RhSbO4 (I41md), neutral Rh vacancy, 24-atom cell
functional: PBEsol
D(E) averaged from about 0.4 eV below to about 0.4 eV above EF: 0.408 states/eV per atom

monoclinic Zn2Ge2TeSe (Pm)
functional: vdW-DF3-opt2
D(E) averaged from about 0.4 eV below to about 0.4 eV above EF: 0.366 states/eV per atom
formation energy referenced to the P3m1 phases of ZnGeTe and ZnGeSe: 7.026 meV atom⁻¹

orthorhombic YAuGe (yttrium gold germanide) (Cmcm)
functional: r2SCAN+SOC
D(E) averaged from about 0.4 eV below to about 0.4 eV above EF: 0.361 states/eV per atom

hexagonal Ca5Ir3O12 (calcium iridium oxide) (P-62m)
functional: SOGGA
D(E) averaged from about 0.4 eV below to about 0.4 eV above EF: 0.535 states/eV per atom